Task: estimate the HSE06 hybrid DFT result for Fe on Mg's site in MgAl2O4 spinel [Fd-3m] (remark: this method missed its lab check on levels).
Answer: emission FWHM at 300 K for electron capture in charge state +1 0.81 eV

Q: What does B2GP-PLYP-D3(BJ)//ωB97X-D3(BJ) give for the gas-phase dissociative electron attachment e⁻ + MgCpH → MgH + Cp⁻ (remark: not checked against measurements)?
A: The thermodynamic threshold energy at 0 K is 1.86 eV.

Q: What does ωB97M-V//r2SCAN+rVV10 give for the reaction Hf(NMe2)4 → HfC8H24N4(H)* (in which the surface's O-H bond parts, with what it took from the surface in brackets; Hf(NMe2)4 = tetrakis(dimethylamido)hafnium) at a full inhibitor layer of (diethylamino)trimethylsilane (bound by SiMe3(NEt2) + H* → SiC3H9* + C4H11N; 2.5 per nm²) on amorphous HfO<sub>2</sub> surface bearing 6.7 OH groups per nm² (surface cell area 1.19 nm²) (remark: not checked against measurements; a product has no bond to the surface, and might desorb; one patch of a glass that a learned potential made)?
A: The adsorbed-product state energy with respect to the isolated reactants is -0.88 eV.

Q: What does transition-state theory with Eckart tunneling on r2SCAN-D4//ωB97X-D3(BJ) give for the gas-phase reaction Ti(N(CH3)2)4 + Si(NH2)4 → Ti(NHSi(NH2)3)(N(CH3)2)3 + HN(CH3)2 (second reactant: a molecular model of an amino group; surface modeled: silicon nitride) (remark: not checked against measurements; another of the model's groups binds in the highest saddle, which may lie too low)?
A: The log10 of the high-pressure-limit rate constant (cm³ molecule⁻¹ s⁻¹) at 100 °C is -21.5, the log10 of the high-pressure-limit rate constant (cm³ molecule⁻¹ s⁻¹) at 200 °C is -20.5, the log10 of the high-pressure-limit rate constant (cm³ molecule⁻¹ s⁻¹) at 300 °C is -19.9 and the log10 of the high-pressure-limit rate constant (cm³ molecule⁻¹ s⁻¹) at 400 °C is -19.3.

Q: What does r2SCAN+rVV10//rev-vdW-DF2 give for the reaction Ni(iPr-amd)2(g) → Ni(s) + 2 CH3CH(CH3)NC(CH3)NC(CH3)CH3(g) + H2(g) (iPr-amd: N,N'-diisopropylacetamidinate) (remark: this method missed its lab check, putting depositions too far uphill)?
A: The reaction energy (electronic) is 1.05 eV, the thermodynamic driving force as ΔG of reaction at 200 °C, each gas at 1 bar is -0.97 eV, the thermodynamic driving force as ΔG of reaction at 300 °C, each gas at 1 bar is -1.32 eV and the thermodynamic driving force as ΔG of reaction at 400 °C, each gas at 1 bar is -1.67 eV.

Task: estimate the r2SCAN+rVV10 result for Rh single atom on pristine GaSe monolayer, free-standing (transition state for permeation through the layer).
Answer: out-of-plane distance from the center plane of the sheet 2.83 Å, atoms-in-molecules (AIM) charge on Rh -0.03 e, Hirshfeld magnetic moment of Rh 0.78 μ_B, total spin magnetic moment 1 μ_B, closest Rh–Ga distance 2.26 Å and closest Rh–Se distance 2.39 Å

Q: What does r2SCAN+rVV10 give for a Ti atom (in Cl3Ti; bonded to 3 Cl, and to 4 Si and 3 Co of the surface) of reacted TiCl4 (split into Cl3Ti (on Co and Si) and Cl (on Co and Si)) on adsorbate-free (111) surface of CoSi<sub>2</sub> with Si/Co/Si as its top three atomic layers (adsorbate coverage of 0.91 per nm²) (remark: other products may be lower)?
A: The shortest Ti–Cl bond length is 2.23 Å, the longest Ti–Cl bond is 2.51 Å, the closest Ti–Si contact distance to the surface is 2.54 Å, the longest Ti–Si bond length to the surface is 2.82 Å, the closest Ti–Co contact distance to the surface is 2.73 Å and the longest Ti–Co bond length to the surface is 3.07 Å.

Q: What does ωB97M-V//ωB97X-D3(BJ) give for the gas-phase dissociation SeH(SH)⁻ → Se(SH) + H⁻ (remark: not checked against measurements)?
A: The fragmentation energy at 0 K is 2.96 eV.

Task: estimate the r2SCAN+rVV10 result for one He atom in amorphous Al<sub>2</sub>SiO<sub>5</sub> network (saddle point at the diffusion bottleneck in one simulation cell, ring of 2 Al + 3 Si + 5 O, center 1.67 Å from the nearest unperturbed host atom, closest contact d(He–O) = 2.08 Å) (remark: a learned potential made the glass).
Answer: highest harmonic vibrational wavenumber of the guest in the rigid glass 700 cm⁻¹ and rigid-host harmonic frequency ω of guest mode 2 (in descending order of frequency) 440 cm⁻¹

Q: What does r2SCAN-D4//ωB97X-D3(BJ) give for vapor-phase Re(OH)<sub>4</sub> splitting into neutral Re(OH)<sub>3</sub> and OH fragments (remark: not checked against measurements)?
A: The BDE(0 K) is 3.44 eV.

Q: What does transition-state theory on optB88-vdW//r2SCAN+rVV10 give for bis(ethylbenzene)molybdenum adsorbed on a full inhibitor layer of butylphosphonic acid (bound by BuPO3H2 → PC4H10O3* + ½ H2; 5.4 per nm²), less one molecule per cell, on clean W(110) surface (surface cell area 1.48 nm²) (remark: not checked against measurements; the reference layer relaxed to a lower form; with estimated vibrations)?
A: The log10(k<sub>des</sub>/s⁻¹) for molecular desorption at 150 °C is 9.8, the log10(k<sub>des</sub>/s⁻¹) for molecular desorption at 250 °C is 11.5 and the log10(k<sub>des</sub>/s⁻¹) for molecular desorption at 350 °C is 12.6.

Task: estimate the r2SCAN+rVV10 result for the reaction O-H* + SiMe3(NMe2) → O-SiMe3* + HNMe2 (first ligand exchange) on hydroxylated (0001) surface of hexagonal La<sub>2</sub>O<sub>3</sub> with 10.0 OH groups per nm² (1.20 nm² supercell).
Answer: interatomic distance of the newly created Si-O bond in the reaction product 1.62 Å

Task: estimate the ωB97X-D3(BJ) result for the transition state of the gas-phase abstraction Rh(Me-amd)(CO)2 + H → Rh(CH3NC(CH2)NCH3)(CO)2 + H2 (doublet path; Me-amd: N,N'-dimethylacetamidinate).
Answer: magnitude of the imaginary vibrational frequency 1500 cm⁻¹, Hirshfeld partial charge summed over the first reactant's atoms 0.00 e and total spin population on the atoms of the first reactant 0.56

Q: What does DD-PBE0 give for interstitial F in amorphous In-Ga oxide (In:Ga = 2:1) (at a site where it rests at charge -1 as a fluoride ion, with F bonded to Ga at 1.98 Å, In at 2.21 Å, In at 2.35 Å, Fermi level at the conduction band minimum, against ½F2) (remark: a learned potential made the glass; not checked against measurements; one site in one model)?
A: The E<sub>form</sub>, charge state -1 is -3.68 eV.

Q: What does PW6B95-D3(BJ)//ωB97X-D3(BJ) give for the Ga(C<sub>2</sub>H<sub>5</sub>)<sub>3</sub>···H pre-reaction complex for gas-phase abstraction leading to Ga(C<sub>2</sub>H<sub>4</sub>)(C<sub>2</sub>H<sub>5</sub>)<sub>2</sub> + H<sub>2</sub> (calculated as a doublet) (remark: not checked against measurements)?
A: The enthalpy minus the summed enthalpies of the isolated reactants, all at 298 K is -79.5 kJ/mol.

Q: What does rev-vdW-DF2 give for the surface reaction IrO<sub>3</sub>_ads → IrO<sub>2</sub>_ads + O_ads on single-crystal Ir(111) (remark: this method missed its lab check)?
A: The reaction barrier measured from the adsorbed reactant is 0.30 eV.